| Formula | System | Method | Remark | Change in the cell's dipole moment on adsorption (positive if its positive end points outward) [e Å] | Zero-point correction to the adsorption energy [eV] | Harmonic entropy of adsorption (250 °C, 1 bar) [J/(mol K)] |
|---|---|---|---|---|---|---|
| OH-terminated amorphous SiO2 (4.1 OH nm⁻²) | phenol adsorbed, 1.45 nm² surface unit cell | r²SCAN+rVV10 | one patch of a glass that a learned potential made; the reference surface relaxed to a lower form; the slab has a lower form | -0.27 | 0.07 | -191 |